DFT results

HSEsol gives rhombohedral PbSiP2 (R3m) (under 2 GPa) a calculated band gap of 0.32 eV.

B3LYP gives tetragonal Sr2HfSnO6 (P4/mmm) a calculated band gap of 5.74 eV.

GGA-PBE gives rhombohedral ScAgS2 (R3m) a calculated smallest direct gap of 1.897 eV.

PBE+U predicts that Cs2Bi2Cr2O7 (C2/m) has a volume of 22.8 Å³/atom.

GGA-PBE gives orthorhombic NbWO4 (Cmmm) (-2.4% [100] uniaxial strain) a lattice constant a of 6.869 Å, a lattice constant b of 7.088 Å, a lattice constant c of 2.832 Å, a density of 8.206 g/cm³, a mean distance to the nearest neighbour of 1.996 Å and a shortest distance from Nb to its first shell of neighbours of 2.049 Å.

PET-OMat-S (machine-learned potential) predicts that MnNiF4 (Cmmm) (+1% biaxial strain in the (001) plane) has a volume of 12.8 Å³/atom.

rVV10 gives monoclinic TiPdS4 (P2/m) a density of 4.035 g/cm³, a mean distance to the nearest neighbour of 2.445 Å, a lattice constant a of 5.533 Å, a lattice constant b of 3.525 Å, a lattice constant c of 5.961 Å and a β of the conventional cell of 90.89 °.

GGA-PBE gives a 2D sheet of TaOBrI an ionization potential of 5.05 eV.

GGA-PBE predicts that cubic TiVC2 (Fd-3m) has a density of states within about 0.4 eV of the Fermi level of 0.409 states/eV per atom and an energy relative to the R-3m order of -0.096 meV/atom.

PBE+D3(BJ) gives rhombohedral Li2PNbS6 (R3) (+2% [1-100] uniaxial strain) an electron effective mass of 1.40 m_e.

GFN1-xTB (tight binding) gives trigonal W4S7Se (P3m1) a volume of 17.3 Å³/atom.

r²SCAN predicts that HfZr3N4 (C2/m) (+2.4% uniaxial strain along [010]) has a lattice constant a of 10.63 Å, a lattice constant b of 3.306 Å, a lattice constant c of 5.571 Å, a density of 8.749 g/cm³, a mean distance to the nearest neighbour of 2.261 Å and a shortest distance from Zr to its first shell of neighbours of 2.287 Å.

PET-OMat-S (machine-learned potential) predicts that tetragonal Cu3Al (P4/mmm) (-4.5% strain along [001], no Poisson relaxation) has a lowest optical phonon at the zone centre (negative if imaginary) of 156.5 cm⁻¹.

r²SCAN+D3(BJ) predicts that monoclinic ZrCl4 (P2/c) (remark: doubtful) has an electron effective mass of 3.11 m_e.

GGA-PBE gives cubic In4SbP3 (P-43m) a Vickers hardness (empirical estimate) of 3.993 GPa, a longitudinal speed of sound in a polycrystal of 4.227 km/s, a transverse speed of sound in a polycrystal of 2.333 km/s and an elastic Debye temperature of 252.5 K.

LAK gives Mg2CdPb (F-43m) (on the lattice of Li2CdPb) (remark: doubtful) a mean Fermi velocity of 9.439 10⁵ m/s.

RPBE predicts that orthorhombic CoCuC2 (Amm2) has a density of states within about 0.2 eV of the Fermi level of 0.682 states/eV per atom, a mean Fermi velocity of 2.090 10⁵ m/s, a spin polarisation near the Fermi level of -25.51 % and a largest spin moment on one atom of 1.233 μB.

r²SCAN gives cubic KRbAu2 (Fm-3m) (under biaxial strain of -2.4% in the (001) plane) a lowest optical phonon at the zone centre (negative if imaginary) of 35.18 cm⁻¹.

LAK gives Li2TaNbO6 (R3) (+0.8% biaxial strain in the (0001) plane) a volume of 11.0 Å³/atom.

PW91 predicts that orthorhombic In2AlN3 (Imm2) has a hole mass (harmonic mean over directions) of 0.230 m_e.

GGA-PBEsol gives trigonal MnZnS2 (P-3m1) (at the lattice parameters of MnZnSe2) a mean distance to the nearest neighbour of 2.645 Å and a mean distance from the S site to its 6 nearest neighbours of 2.653 Å.

HSE gives rhombohedral Ge3Si (R3m) (under biaxial strain of -3% in the (10-10) plane) a calculated smallest direct gap of 0.703 eV.

PET-OMat-S (machine-learned potential) gives hexagonal SiGe (P6_3/mmc) (remark: doubtful: it relaxed to a cell whose proportions differ from the given one's by over 8%) an energy relative to the R3m structure of 369.4 meV/atom.

RPBE gives a 2D sheet of Hf2S3Se (in-plane uniaxial ε = +3%, ⊥ shortest lattice translation, other dimensions kept constant) an electron affinity of 4.90 eV.